## Sc-Ni-Pd-Au compound Sc4Ni2PdAu in R-3m
r2SCAN meta-GGA results
resistivity–mean free path product along the worst axis: 10.5 ×10⁻¹⁶ Ω m²

## TlNbOI4 in C2
r²SCAN+rVV10 results
electron effective mass m*: 0.73 mₑ

## C16H16Ag2F6N2O6S4 in P-1
r²SCAN+rVV10 results
bulk modulus divided by modulus of rigidity: 3.03
compressional wave velocity: 3.12 km/s
shear wave velocity: 1.49 km/s
mean sound velocity vm: 1.68 km/s
θD: 225 K
κ_min: 0.69 W m-1 K-1

## magnesium iridium phosphide Mg3Ir2P2 in Cmcm
r2SCAN meta-GGA results
optical dielectric constant (real part, 633 nm): 0.80
imaginary permittivity ε″ at 633 nm: 13